orthorhombic Ca2La2Y3 (Cmmm)
functional: r2SCAN meta-GGA
magnetic moment: 0.00 μB/atom

orthorhombic Gd3ReO7 (Cmcm)
functional: r2SCAN meta-GGA
calculated least direct gap: 0.44 eV
calculated band gap with spin-orbit coupling: 0.33 eV